With r²SCAN, we obtain for CaSc3Pt8 (R3m, #160) a density of states at the Fermi level of 0.60 per eV per atom. With r²SCAN, we obtain for Cr2N (Pbcn, #60) a density of states at the Fermi level of 0.15 per eV per atom. With r²SCAN, we obtain for Ti3FeCo2 (P-3m1, #164) a density of states at the Fermi level of 0.48 per eV per atom. Calculations on YAuGa (Pnma, #62) with r²SCAN yield a density of states at the Fermi level of 0.39 per eV per atom.